Simulation summary

ωB97M-V//ωB97X-D3(BJ) gives the gas-phase ion-pair formation e⁻ + TiCl(OH) → Ti(OH)⁺ + Cl⁻ + e⁻ (remark: not checked against measurements) a thermodynamic threshold energy at 0 K of 7.96 eV. ωB97M-V//ωB97X-D3(BJ) gives Ni(CO)⁻ formation from gaseous Ni(CO)(PH₃) by electron-induced dipolar dissociation with loss of PH₃⁺ (remark: not checked against measurements) a thermodynamic threshold energy at 0 K of 10.89 eV. ωB97M-V//ωB97X-D3(BJ) predicts that electron-impact cracking of MnI(CO)₅ gas to MnI(CO)₄⁺ + CO + 2e⁻ (remark: not checked against measurements; far from the other functionals; a ground state's spin is unsure) has a thermodynamic threshold energy at 0 K of 8.61 eV. B2GP-PLYP-D3(BJ)//ωB97X-D3(BJ) gives the gas-phase dissociative ionization e⁻ + Rh(EtCp)(CO) → Rh(CO) + EtCp⁺ + 2 e⁻ (remark: not checked against measurements; a ground state's spin is unsure) a thermodynamic threshold energy at 0 K of 11.07 eV. r²SCAN-D4//ωB97X-D3(BJ) gives the gas-phase dissociative ionization e⁻ + ZnMe2(py) → ZnMe2⁺ + pyridine + 2 e⁻ (py: pyridine) (remark: not checked against measurements) a thermodynamic threshold energy at 0 K of 9.15 eV. CCSD(T)//ωB97X-D3(BJ) gives the gas-phase ion-pair formation e⁻ + ZrCp(OH) → ZrCp⁺ + OH⁻ + e⁻ (remark: not checked against measurements) a thermodynamic threshold energy at 0 K of 9.46 eV. CCSD(T)//ωB97X-D3(BJ) gives the gas-phase dissociative ionization e⁻ + As(CF3) → As + CF3⁺ + 2 e⁻ (remark: not checked against measurements) a thermodynamic threshold energy at 0 K of 11.27 eV. PBE0-D3(BJ)//ωB97X-D3(BJ) gives the gas-phase dissociative electron attachment e⁻ + NbO(OMe)2 → NbO(OMe) + OCH3⁻ (remark: not checked against measurements) a thermodynamic threshold energy at 0 K of 3.32 eV. B2GP-PLYP-D3(BJ)//ωB97X-D3(BJ) gives the dipolar dissociation (DD) channel e⁻ + BiOCl → O⁻ + [BiCl]⁺ + e⁻ (gas phase) (remark: not checked against measurements) a thermodynamic threshold energy at 0 K of 10.31 eV. B2GP-PLYP-D3(BJ)//ωB97X-D3(BJ) gives the gas-phase dissociative ionization e⁻ + SiMe2(OEt) → SiMe(OEt) + CH3⁺ + 2 e⁻ (remark: not checked against measurements) a thermodynamic threshold energy at 0 K of 11.96 eV. PBE0-D3(BJ)//ωB97X-D3(BJ) predicts that the gas-phase dissociative electron attachment e⁻ + ZnH(NMe2) → Zn(NMe2) + H⁻ (remark: not checked against measurements) has a thermodynamic threshold energy at 0 K of 2.76 eV. r²SCAN-D4//ωB97X-D3(BJ) gives electron-impact cracking of W(CO)₂(NO) gas to W(CO)₂⁺ + NO + 2e⁻ (remark: not checked against measurements; a ground state's spin is unsure) a thermodynamic threshold energy at 0 K of 11.16 eV. PBE0-D3(BJ)//ωB97X-D3(BJ) predicts that the gas-phase ion-pair formation e⁻ + FeCpCl(CO)2 → FeCp(CO)2⁺ + Cl⁻ + e⁻ (remark: not checked against measurements) has a thermodynamic threshold energy at 0 K of 6.35 eV. CCSD(T)//ωB97X-D3(BJ) predicts that the gas-phase ion-pair formation e⁻ + HfF3(NMe2) → HfF2(NMe2)⁺ + F⁻ + e⁻ (remark: not checked against measurements) has a thermodynamic threshold energy at 0 K of 10.38 eV. B2GP-PLYP-D3(BJ)//ωB97X-D3(BJ) gives the gas-phase dissociative electron attachment e⁻ + Al(NMe2)3 → Al(NMe2)2⁻ + NMe2 (remark: not checked against measurements) a thermodynamic threshold energy at 0 K of 2.90 eV. ωB97M-V//ωB97X-D3(BJ) gives the gas-phase dissociative electron attachment e⁻ + TaHCl2 → TaHCl + Cl⁻ (remark: not checked against measurements; a ground state's spin is unsure) a thermodynamic threshold energy at 0 K of 1.71 eV.